Computed values

crystal	symmetry	method	result
B14CaMg	Imma	DFT-r2SCAN	nearest neighbours (B–B) 1.75 Å; nearest neighbours (Mg–B) 2.17 Å; nearest neighbours (Ca–B) 2.48 Å
CuZn2	C2/m	DFT-r2SCAN	interband ε2 (0.5 eV) 67; interband ε2 (0.75 eV) 21; interband ε2 (1 eV) 7.7; interband ε2 (1.25 eV) 3.8; interband ε2 (1.5 eV) 2.5; interband ε2 (2 eV) 6.4